First-principles data

optB88-vdW//rev-vdW-DF2 gives the dissociation of adsorbed CH2C(CH2)CHO into adsorbed CH2C(CH2)CO and H on Ru(10-11) (remark: the same calculation in rev-vdW-DF2 missed its lab check) an activation energy (E_a) relative to the adsorbed reactant state of 0.50 eV.
GGA-PBEsol predicts that the Σ59 (3 3 10)[1-10] symmetric tilt grain boundary in bcc Ta (remark: the same calculation in r2SCAN missed its lab check; may depend on the cell's size) has a grain boundary energy per unit area of 1.385 J m⁻².
GGA-PBEsol gives wurtzite AlN with 41.7% Sc on the cation sublattice ((0001) film, +1% biaxial strain, Al28Sc20N48 SQS cell, homogeneous polarization switching via the h-BN-like structure) (remark: not checked against measurements) a barrier height for polarization switching of 71.4 meV per formula unit and an energy difference between the reversed and initial states at fixed dopant positions of -2.0 meV per formula unit.
transition-state theory on r2SCAN+rVV10 predicts that the reaction H* + H* → H2(g) (recombinative desorption) at the two atoms of one dimer (Ge-H and Ge-H) on H-terminated Ge0.875Sn0.125(001)-(2×1), pseudomorphically strained to Ge (−1.9%) (2.56 nm² supercell) (remark: this method missed its lab check on barriers; one random arrangement of the alloy) has a log10 of k in 1/s for the activated step at a temperature of 300 °C of -3.7, a log10 of k in 1/s for the activated step at a temperature of 400 °C of -1.1 and a log10 of k in 1/s for the activated step at a temperature of 500 °C of 0.8.
optB88-vdW//rev-vdW-DF2 predicts that Ir(211): cyclo[CCHCH(O)CHCH]* → cyclo[CCCH(O)CHCH]* + H* (remark: not checked against measurements) has a reaction energy at infinite separation of the adsorbed species of -0.14 eV.
LAK + Boltzmann transport with a constant mean free path predicts that Sc5Pt9Si7 (P-6) (r²SCAN geometry) (remark: the same calculation in r2SCAN missed its lab check; so anisotropic that a polycrystal's value can lie far from the mean) has a low-field ordinary Hall constant at 295 K for a field applied along the a direction (positive if hole-like) of 30.2 ×10⁻¹⁰ m³/C, a normal Hall coefficient at 295 K in a weak magnetic field parallel to c (negative for n-type conduction) of -27.0 ×10⁻¹⁰ m³/C and an orientationally averaged weak-field ordinary Hall coefficient at 295 K of 11.2 ×10⁻¹⁰ m³/C.
r2SCAN+rVV10 predicts that a 3-layer stack of WSe2 in AbA CaC AbA stacking (sites lettered from the bottom, anions in capitals, in an applied vertical field D/ε0, positive upward, atoms held fixed) (remark: not checked against measurements) has an out-of-plane electronic polarizability per unit area divided by ε_0 (slope of potential step vs. field) of 16.63 Å.
binary-encounter-Bethe (BEB) theory on Hartree-Fock orbitals with an ωB97M-V threshold predicts that gaseous AsF5 (name: arsenic pentafluoride) (remark: not checked against measurements; its ionization threshold is unsure) has a total electron ionization cross section at 500 eV of 4.52 Å² and a total electron ionization cross section at 1000 eV of 2.91 Å².
rev-vdW-DF2 gives F atom transfer from adsorbed CF3CCHC(CF2)O to the Al-terminated θ-CuAl2(001) surface, leaving CF2CCHC(CF2)O* (remark: this method missed its lab check; the barrier may be far too high, as the path may not begin at the reactant's lowest pose) an activation energy (E_a) relative to the adsorbed reactant state of 0.60 eV.
HSE06 on r2SCAN geometries gives an O atom (bonded to 1 In and 2 Zn; 3.13 Å from the defect) at an O vacancy (charge +2; the missing O was bonded to 3 In and 1 Ga; nearest metals In at 2.2 Å, Ga at 2.2 Å, In at 2.4 Å, In at 2.9 Å and Zn at 3.5 Å) in amorphous InGaZnO4 (remark: such values missed their lab check; a learned potential made the glass) a ¹⁷O QCC (C_Q) of -3.38 MHz.
r2SCAN with a full core hole gives an O atom (neighbours In at 2.04 Å (which has 6 O), In at 2.10 Å (6 O), In at 2.11 Å (6 O)) in amorphous In-Ga-O with In:Ga = 3:1 (non-defective cell, melt-quench realization 3, spectrum broadened by 1 eV, photon energies calibrated using the experimental ZnO peak) (remark: such values missed their lab check; a learned potential made the glass) a rising-edge energy at 0.25 Mb in the O K-edge absorption spectrum of 531.01 eV, a normalized first moment of the O K-edge XAS spectrum over 528–548 eV of 538.45 eV, an O K-edge NEXAFS peak position (1st of 3) of 532.9 eV, an energy of the 2nd of 3 maxima in the oxygen K-edge X-ray absorption spectrum of 535.4 eV and an O K-edge absorption peak energy (3rd of 3 peaks) of 538.3 eV.
DD-RSH-CAM gives a carbon substitutional on bismuth in tellurobismuthite (Bi2Te3) (remark: spin-orbit coupling matters here, and is left out; this method missed its lab check) a (-/0) acceptor level above the valence band of 0.55 eV and a (-/0) acceptor level below the conduction band of 0.15 eV.